Simulation summary

Calculations on Si: silicon with 2 N and 1 H added, in charge state +1, structure d906ce with PBEsol yield an energy relative to the starting structure of 0.78 eV.
Calculations on MoSe2: monolayer MoSe2 with 3 O and 1 H added, and 1 Se removed, structure 31750a with PBEsol yield an energy relative to the starting structure of 0.09 eV.
Calculations on SiC: 4H-SiC with 2 N and 1 Si added, structure d43500 with PBEsol yield an energy relative to the starting structure of -0.75 eV.
Calculations on GaAs: the GaAs(110) surface with 1 O, 1 S and 2 H added, structure de0654 with PBEsol yield an energy relative to the starting structure of 0.01 eV.
With PBEsol, we obtain for Al2O3: α-Al2O3 with 1 Hf, 2 O and 1 H added, and 1 Al removed, in charge state +2, structure aacaf9 an energy relative to the starting structure of -1.21 eV.
With PBEsol, we obtain for SiO2: α-quartz with 1 Ge and 3 O added, and 1 Si removed, structure f059d4 an energy relative to the starting structure of -2.35 eV.
Calculations on HfO2: polar orthorhombic HfO2 with 1 H added, in charge state +1, structure f5f99b with PBEsol yield an energy relative to the starting structure of -0.73 eV.
With PBEsol, we obtain for ZrO2: monoclinic ZrO2 with 1 Cl, 1 Nb and 1 O added, and 1 Zr removed, structure dcb401 an energy relative to the starting structure of -0.05 eV.
Calculations on GaN: GaN with 1 In, 2 N and 1 Si added, and 2 Ga removed, in charge state +1, structure 496e34 with PBEsol yield an energy relative to the starting structure of -0.29 eV.
With PBEsol, we obtain for In2O3: In2O3 with 1 F and 2 H added, structure 25fe9a an energy relative to the starting structure of -0.23 eV.
With PBEsol, we obtain for Ru: the Ru(0001) surface with 1 B and 2 C added, structure 125d9e an energy relative to the starting structure of -1.24 eV.
With DFT-r2SCAN, we obtain for Cu: the Cu(111) surface with 3 O and 3 H added, structure d43ec9 an energy relative to the starting structure of -4.12 eV.
Calculations on TiN: the TiN(001) surface with 1 Cl and 2 H added, and 1 N removed, structure c734c3 with PBEsol yield an energy relative to the starting structure of -2.36 eV.
With PBEsol, we obtain for single-layer InSe after addition of 1 F and 2 O (structure 926420) an energy relative to the starting structure of -3.35 eV.
Calculations on AlN: AlN with 3 H added, in charge state +1, structure 0e1eaa with PBEsol yield an energy relative to the starting structure of -0.84 eV.